NH2NH adsorbed on Ru(10-15) precovered with 1.8 acac per nm² (1.69 nm² cell, acac: acetylacetonate) was studied in optB88-vdW//rev-vdW-DF2 (remark: the same calculation in rev-vdW-DF2 missed its lab check on clean surfaces), where its formation energy ΔE_f with respect to gaseous NH3 and H2 equals -0.07 eV.
the product complex of the gas-phase abstraction Ru(CH2CHCHCH2)(PhEt) + O → Ru(cyclo[C(CHCH3)CHCHCHCHCH])(CH2CHCHCH2) + OH (triplet; PhEt: ethylbenzene) was studied in PBE0-D3(BJ)//ωB97X-D3(BJ) (remark: not checked against measurements), where its relative enthalpy at 298 K (vs. separated reactants) equals -253.9 kJ mol⁻¹.
S-doped Ge (Fd-3m, 3.4×10²⁰ cm⁻³, 0.781 at.% substitutional S) (periodically repeated neutral dopants, lattice constants fixed at the undoped r2SCAN values, no SOC, L-point conduction band edge) was studied in HSE06 on r2SCAN geometries (remark: not checked against measurements; its carriers are neither clearly free nor bound), where its energy of the Γ valley above the CBM (undoped) equals -0.041 eV, its doping-induced shift of the Γ valley relative to the conduction band edge equals 0.033 eV, its E_c(0.81 ΓX) − E_CBM in the undoped host equals 0.322 eV and its Δ-valley shift with respect to the CB edge due to doping (valley at 0.81 of Γ→X) equals 0.045 eV.
the reaction Cu(hfac)(vtms)* → Cu(vtms)* + hfac* on Al/Cu-terminated η2-CuAl(001) (axes b < c < a) (hfac: hexafluoroacetylacetonate, vtms: vinyltrimethylsilane, SiC5H12) was studied in rev-vdW-DF2 (remark: this method missed its lab check; it probably has a faster way to split), where its forward activation barrier from the adsorbed reactant equals 0.30 eV and its transition-state energy relative to the gas-phase reactant equals -3.38 eV.
A Zn atom (neighbours O at 1.95, 1.96 and 2.04 Å; H at 1.68 Å; nearest metal Zn at 2.97 Å; 1.68 Å from the defect) at an O vacancy holding two H (charge +2; as one H on metal and a hydroxyl; the missing O was bonded to 2 In and 2 Zn; nearest metals Zn at 1.8 Å, In at 2.4 Å, In at 2.4 Å, Zn at 2.8 Å and Zn at 3.6 Å) in amorphous In-Zn mixed oxide with a molar In-to-Zn ratio of 1:5 was studied in DFT-r2SCAN (remark: not checked against measurements; a learned potential made the glass; without the cell's charged background, about 0.2 eV higher per unit of positive charge; with the core hole its sign may differ), where its initial-state ΔBE(Zn 1s) vs. the Zn mean in the defect-free film equals 0.45 eV and its ΔE_B(Zn 1s, initial state) with respect to the same site in the defect-free cell equals 0.63 eV.
Within DFT-r2SCAN, (11-20) cleavage of molybdenum monocarbide (P-6m2) (WC-type, cleaved between atomic planes spaced 1.46 Å apart, both surfaces Mo/C-terminated) is found to have an unrelaxed E_sep (opening δ = 0.15 Å) of 0.271 J/m2, an unrelaxed E_sep (opening δ = 0.3 Å) of 0.929 J/m2, an unrelaxed E_sep (opening δ = 0.45 Å) of 1.780 J/m2, an unrelaxed E_sep (opening δ = 0.54 Å) of 2.326 J/m2, an unrelaxed E_sep (opening δ = 0.6 Å) of 2.691 J/m2 and an unrelaxed E_sep (opening δ = 0.8 Å) of 3.852 J/m2.
cyclo[C(CH3)(NCH3)N(CH3)SiH]* → SiHC(CH3)(NCH3)2* on Ni(111) was studied in harmonic transition-state theory on r2SCAN+rVV10//rev-vdW-DF2 (remark: the same calculation in rev-vdW-DF2 missed its lab check on barriers; only an estimate, as no saddle converged; further bonds break past the saddle), where its lg(k_fwd/s⁻¹) at 200 °C equals -6.7, its lg(k_fwd/s⁻¹) at 300 °C equals -3.3, its lg(k_fwd/s⁻¹) at 400 °C equals -0.9 and its log10 of the reverse rate coefficient in s⁻¹ at 300 °C equals 2.9.
an individual Ta atom on the (211) surface of Mo was studied in transition-state theory on r2SCAN+rVV10 (remark: this method missed its lab check on barriers; the slab's magnetism may be an artefact), where its hopping rate per path in the easiest direction at 25 °C equals 2500 s⁻¹, its hopping rate per path in the easiest direction at 100 °C equals 150000 s⁻¹, its hopping rate per path in the easiest direction at 250 °C equals 1.7e+07 s⁻¹ and its hopping rate per path in the easiest direction at 400 °C equals 2.2e+08 s⁻¹.
Within r2SCAN+rVV10, the reaction GeH3SiH3(g) + H* → SiH3* + GeH4(g) (exchange with a surface group; the two bonds swap partners) at a surface Ge atom on Ge(110)-H surface (A = 1.36 nm² per surface cell) is found to have a Si-Ge bond length of the newly formed bond in the product of 2.39 Å.
An ordered monolayer of the sulfonic acid C8H18O3S (R-SO3H → RSO3* + H*, R = octyl, H* on a surface anion) on unmodified RuO2 (110) surface (molecules packed at 3.4 per nm², 2 to a cell) was studied in optB88-vdW on rev-vdW-DF2 geometries (remark: this kind of calculation missed its lab check; r2SCAN+rVV10's magnetism here may be an artefact; such changes were mostly too negative; noisy by about 0.05 eV; without spin, though the layer may be magnetic), where its work-function modification Δϕ due to the coating equals -0.11 eV.
Within r2SCAN+rVV10//rev-vdW-DF2, C6H6/Pt(111) (remark: the same calculation in rev-vdW-DF2 missed its lab check on binding energies) is found to have an adsorption Gibbs free energy ΔG_ads(T, p) at T = 200 °C and p = 10 Pa, harmonic approximation of -1.23 eV, an adsorption Gibbs free energy ΔG_ads(T, p) at T = 300 °C and p = 10 Pa, harmonic approximation of -0.95 eV and an adsorption Gibbs free energy ΔG_ads(T, p) at T = 400 °C and p = 10 Pa, harmonic approximation of -0.67 eV.
Sn on Se's site in MgZnSe2 (P-4m2) (an ordered alloy) was studied in r2SCAN+rVV10 (remark: the spin is unsure; this charge state isn't settled), where its μ_Sn in the PAW sphere at defect charge state q = +3 equals 0.28 μB, its μ_Sn in the PAW sphere at defect charge state q = +1 equals 0.27 μB and its μ_Sn in the PAW sphere at defect charge state q = -1 equals 0.32 μB.
A P–N defect pair (P_Si–N_O) in zircon (ZrSiO4) (q = -2, point group Cs) was studied in PBEsol at r2SCAN's lattice, where its bond length r(P–N) in the defect centre equals 1.577 Å.
Substitutional Pt on the Sn site in rutile tin(IV) oxide (μ_tot(q = +1) = 1 μB, μ_tot(q = 0) = 0 μB) was studied in DFT-r2SCAN (remark: such values missed their lab check), where its luminescence band width at 0 K for capture of an electron by the defect with charge +1 equals 0.46 eV.
Within spin-polarized r2SCAN+rVV10 on geometries relaxed without spin, (001)-oriented polar orthorhombic Hf0.5Zr0.5O2 (space group Pca2_1) between short-circuited titanium-terminated TiN(111) electrodes (8 cation planes thick, ordered alloy, rock-salt TiN strained to fit the film, abrupt single-domain model, polarization counted from cubic fluorite, with Zr in place of all the outermost cations at its top interface) (remark: not checked against measurements) is found to have an E_up − E_down per unit area of 0.07 J/m2.
the insertion reaction SiH3N(CH3)2 + GeH2 → CH3N(CH3)SiH2GeH3 in the gas phase was studied in transition-state theory with Eckart tunneling on ωB97M-V//ωB97X-D3(BJ) (remark: this method missed its lab check on rates; part of the path wasn't followed, so the barrier may be higher; overstated, as the saddle lies below the reactants; may be far slower at low pressure), where its log₁₀ reaction probability per collision (100 °C, high-pressure limit) equals 0.0, its log₁₀ reaction probability per collision (200 °C, high-pressure limit) equals -0.2, its log₁₀ reaction probability per collision (300 °C, high-pressure limit) equals -0.8 and its log₁₀ reaction probability per collision (400 °C, high-pressure limit) equals -1.3.
Within DFT-r2SCAN, heavily doped ZnTe (F-43m) with 3.12% substitution of Zn by Cu ([Cu] = 5.6×10²⁰ cm⁻³) (neutral dopants in a periodic supercell, lattice constants fixed at the undoped r2SCAN+rVV10 values, without SOC) (remark: not checked against measurements) is found to have a mean energy of the Cu d level in the valence band (above the valence band edge) of -0.42 eV, a bottom of the Cu d level in the valence band (above the valence band edge) of -0.64 eV, a top of the Cu d level in the valence band (above the valence band edge) of -0.22 eV, a filling of the Cu d level in the valence band of 100 % and a share on Cu of the Cu d level in the valence band of 31 %.
Interstitial Ni in sapphire (aluminum(III) oxide) (μ_tot(q = +1) = 1 μB, μ_tot(q = 0) = 0 μB) was studied in HISS (remark: such values missed their lab check), where its classical (Franck-Condon) emission energy for radiative electron capture at charge +1 equals 0.20 eV, its vertical optical ionization energy, electron to the conduction band, initial charge state 0 equals 4.74 eV, its vertical emission energy for radiative hole capture at charge state 0 equals 4.71 eV and its optical ionization energy (vertical) for hole detrapping from charge +1 equals 9.25 eV.
Al–O bond cleavage in the aluminum silicate cluster model Al(OH)2(H2O)–OSi(OH)3 by aqueous H2O2 with the reagent's O–O bond left intact (pathway with the entering group first bound to the metal, at 1 M etchant with 3 more explicit waters) was studied in DLPNO-CCSD(T)/CBS//B3LYP-D4 plus ωB97M-V/SMD solvation (remark: this method missed its lab check; includes the metal's uptake of water; the metal may hold too few waters; forms with a further bridge, which can be much lower, were left out), where its Gibbs energy ΔG at 25 °C of the third intermediate referenced to the separated reactants (uncleaved bond, new ligand other than water at the metal centre) equals 35.9 kJ mol⁻¹ and its G(TS4) − G(separated reactants) for Al-O cleavage at 25 °C equals 48.8 kJ mol⁻¹.
carbon interstitial close to the amorphous Al2O3/amorphous InGaZn4O7 interface (0.1 Å into the amorphous Al2O3 from interface 2, bonded to 2 O + 1 Zn at charge +3, bonded to 1 Ga + 1 O + 1 Zn at charge 0) was studied in DFT-HSE06 (remark: one site in one model; one charge is only metastable; includes a wider rearrangement of the stack; the defect moves or rebonds away from this site; this method missed its lab check; includes rebonding), where its vertical defect level above the valence band edge of amorphous InGaZn4O7, charge state +1 to +2 equals 0.56 eV, its Franck-Condon relaxation energy in charge state +2 after the vertical transition from +1 equals 4.23 eV and its total mass-weighted displacement, +2/+1 equals 25.2 amu^½ Å.
Within PBEsol on rescaled r2SCAN geometries, N bound to the Si vacancy in nickel disilicide (Fm-3m) (vacancy creation plus N insertion beside 3 Si and 1 Ni, NH3 dissociating to supply N and give off H2, removed Si at the pure element's chemical potential) (remark: not checked against measurements) is found to have an E_sol (no ZPE) of 3.19 eV and an energy of dissolution (r2SCAN ZPVE included) of 2.79 eV.
An O atom (bonded to 2 In and 2 Zn; 3.21 Å from the defect) at an O vacancy holding one H (charge -1; as H on metal; the missing O was bonded to 3 In; nearest metals In at 1.9 Å, In at 2.0 Å, In at 2.7 Å, Zn at 3.0 Å and Zn at 3.1 Å) in amorphous In-Zn oxide (In:Zn = 2:1) was studied in LAK on r2SCAN geometries (remark: such values missed their lab check; a learned potential made the glass; it may ionize in a larger cell; metals trap two of the electrons, and in HSE06 such forms are almost never as stable as charge +1), where its ¹⁷O quadrupole coupling C_Q (eQV_zz/h) equals -2.81 MHz.
Within DFT-HSE06, N on O's site next to N on O's site in α-quartz GeO2 (P3121) (charge -1, spin 1/2, about C1 symmetry, nucleus: N with 2 Ge at 1.75 Å, part of the defect, 2.83 Å from the atom with the most spin) (remark: this charge is never the stable one) is found to have a p contribution to the site's PAW-sphere spin magnetisation of 0.065 electrons.
A Zn atom (bonded to 4 O; 3.53 Å from the defect) at an O vacancy holding two H (charge +2; as one H on metal and a hydroxyl; the missing O was bonded to 1 Ga and 3 Zn; nearest metals Ga at 1.7 Å, Zn at 2.1 Å, Zn at 2.1 Å, Zn at 2.3 Å and Zn at 3.4 Å) in amorphous Ga-Zn mixed oxide with a molar Ga-to-Zn ratio of 1:5 was studied in DFT-r2SCAN (remark: not checked against measurements; a learned potential made the glass; without the cell's charged background, about 0.2 eV higher per unit of positive charge; with the core hole its sign may differ), where its initial-state ΔBE(Zn 1s) vs. the Zn mean in the defect-free film equals 0.21 eV and its ΔE_B(Zn 1s, initial state) with respect to the same site in the defect-free cell equals 0.04 eV.
A H–Al defect pair (H_i–Al_Zr) in hafnium zirconate (Pc) (polar orthorhombic phase, Hf and Zr in alternate (001) planes, charge -1, spin 1/2, about C1 symmetry, nucleus: Zr with 7 O at 2.06 to 2.28 Å, 3.47 Å from the atom with the most spin) was studied in DD-PBE0 on HSE06 geometries (remark: hardly checked against measurements for such a metal; this charge is never the stable one; the orbital term is left out, and may be large; the isotropic part lacks core polarization), where its anisotropic component (A∥ − A_iso)/2 of the ⁹¹Zr hyperfine tensor equals -1.99 MHz.
the reaction Ir(C2H4)2(acac)* → Ir(C2H4)(acac)* + C2H4* on Ir(111) precovered with 5.6 NH per nm² (1.61 nm² cell, acac: acetylacetonate) was studied in harmonic transition-state theory on r2SCAN+rVV10//rev-vdW-DF2 (remark: the same calculation in rev-vdW-DF2 missed its lab check on clean surfaces' barriers; the layer has a lower arrangement that the search missed; the layer rearranges into a higher form than its reference, and a lower one may exist; the search may have missed a lower arrangement of the layer; any barrier to entering the layer is left out; may be too fast, as any rise to the separated fragments isn't counted), where its common logarithm of the reaction probability per surface collision from the gas phase at 300 °C, layer blocking not included equals 0.0.
An In atom (neighbours O at 2.11, 2.14, 2.15, 2.17 and 2.21 Å; nearest metal In at 3.14 Å; 5.03 Å from the defect) at an O vacancy holding one H (charge 0; as H on metal; the missing O was bonded to 1 In and 3 Zn; nearest metals Zn at 2.0 Å, Zn at 2.0 Å, In at 2.2 Å, Zn at 2.8 Å and In at 3.0 Å) in amorphous oxide with a metal composition of In:Ga:Zn = 3:1:1 was studied in DFT-r2SCAN (remark: a learned potential made the glass; it may ionize in a larger cell; this form is never the stable one in HSE06), where its s-like net spin within the atom's PAW radius equals 0.004 electrons, its p spin population ρ_p inside the atom's PAW sphere equals 0.002 electrons and its d spin density integrated over the atom's PAW sphere equals 0.001 electrons.
Dissolved Mn in TaN (P-6m2) (rich limits set by the pure elements or spontaneous vacancies, ignoring other compounds) was studied in optB86b-vdW on r2SCAN geometries (remark: the same calculation in r2SCAN missed its lab check), where its equilibrium activation energy Q for diffusion via N vacancies in the Ta-rich limit, measured from its lowest-energy site equals 8.28 eV and its activation energy for N-vacancy-mediated diffusion at equilibrium under N-rich conditions, referenced to the most stable site equals 16.28 eV.
a shorted capacitor of polar (Pca21) Hf0.5Zr0.5O2 (001) between W(110) electrodes (8 cation planes thick, ordered alloy, bcc W strained to fit the film, abrupt single-domain model, polarization counted from cubic fluorite, with V in place of all the outermost cations and 1/2 O added for each outermost cation at its top interface, at the bottom electrode) was studied in spin-polarized r2SCAN+rVV10 on geometries relaxed without spin (remark: the same calculation in r2SCAN+rVV10 missed its lab check; sensitive to spin; includes any change in the interface's bonding), where its electron barrier with polarization pointing away from the electrode minus that with it pointing toward the electrode equals -0.41 eV.
Within DFT-PBEsol, Ti substituting for Si at the coincidence interface of tetragonal WSi2(110) with Ti-terminated TiN(111) (one solute per 0.71 nm² of interface, lattice-matched at 4:9 surface cells with a 0.2° twist, mismatch strain of 1.2% and 0.4% taken up by TiN) (remark: the same calculation in r2SCAN missed its lab check; an idealized interface, with no sites tried inside the TiN; the conductor would break within itself first) is found to have a free-surface minus interface segregation energy per solute atom (Rice-Wang, negative = embrittling), with the solute on the TiN fracture surface of 2.18 eV.
Within DFT-r2SCAN, an O atom (bonded to 2 Ga; to 1 In and 2 Ga without the defect; 3.09 Å from the defect) at an O vacancy holding one H (charge +1; as H on metal; the missing O was bonded to 1 In and 2 Ga; nearest metals Ga at 1.6 Å, In at 2.3 Å, Ga at 2.7 Å, Ga at 2.9 Å and Ga at 3.2 Å) in amorphous In-Ga mixed oxide with a molar In-to-Ga ratio of 1:5 (remark: such values missed their lab check; a learned potential made the glass; includes a lasting rearrangement of the glass) is found to have a ¹⁷O quadrupole coupling C_Q (eQV_zz/h) of 5.15 MHz and an electric-field-gradient (EFG) asymmetry η of 0.64.
Within PBEsol ΔSCF on r2SCAN geometries, a W atom (bonded to 1 H at 1.85 Å, 2 O at 2.14 to 2.18 Å and 6 W at 2.70 to 3.29 Å; bonded to the added H; in the electrode's outer plane) at interstitial H (1.2 Å outside the electrode's outer plane) in a stack of W(110)/a-HfO2/W(110) stack with 6.2 extra O atoms per nm² (remark: atoms' shifts narrowly missed their lab check; one small model of the interface; the stack has a lower, rebuilt form) is found to have a ΔBE (W 4f, same atom, with defect minus without) of 0.09 eV, an initial-state part of the defect-induced W 4f BE shift (same atom, with vs. without the defect) of 0.04 eV and a final-state contribution to the W 4f core-level shift relative to the same atom without the defect of 0.05 eV.